DFT-HSE06 gives TlBi2O6 (P42/mnm) a V/N of 14.4 Å³ per atom.
isotropic Eliashberg theory in r2SCAN predicts that Mo6ZnSi (Pm-3) has a superconducting transition temperature from isotropic Eliashberg theory of 0.5 K.
r2SCAN+rVV10 predicts that Cd3SeS2 (Fdd2) has a bulk modulus B of 60 GPa.
DFT-r2SCAN predicts that Mg2NiTa2O8 (C2/m) has a calculated band gap of 2.42 eV.
DFT-HSE06 predicts that Ca6HfO8 (Fm-3m) (temperature: 300) has a phonon thermal conductivity in the direction of highest conductivity at 300 K from HSE06 Boltzmann transport calculations of 6.86 W/(m·K), an orientation-averaged phonon thermal conductivity at 300 K excluding phonon-isotope scattering (BTE with the HSE06 hybrid functional) of 6.94 W/(m·K), a four-phonon scattering rate normalized to the total rate for heat-carrying phonons at 300 K (BTE at the HSE06 level) of 4.3 %, a cutoff MFP giving half of the total lattice thermal conductivity at 300 K by the BTE with the HSE06 hybrid functional of 47.9 nm, a HSE06 lattice thermal conductivity in the a direction at 300 K from the phonon BTE of 6.86 W/(m·K) and a bb component of the lattice thermal conductivity tensor at 300 K (BTE with HSE06 force constants) of 6.86 W/(m·K).
DFT-HSE06 predicts that Zn3BeS4 (R3m) has a magnetic moment per atom of 0.00 μ_B/atom.
DFT-r2SCAN gives DyAgHg (P63/mmc) a formation energy per atom of -0.42 eV atom⁻¹.
r2SCAN+rVV10 predicts that Ta2Te3 (C2/m) has a crystal density of 9.34 g/cm³, an energy relative to competing phases of -20 meV per atom, a cohesive energy per atom of 5.26 eV atom⁻¹ and a DOS at E_F of 0.32 per eV per atom.